formula  system  method  remark  harmonic mode frequency ω (64-site supercell, Brillouin zone sampled at one point) [1/cm]
indium phosphide  complex of a substitutional S impurity at the P site and the H interstitial, charge 0, C3v symmetry, local vibrational mode: the 3rd highest of 4 found about its light atoms, 2-fold degenerate, in a phonon gap  RPBE at r2SCAN's lattice  its lab check passed, but had no case like this; the structure may be metastable in r2SCAN  243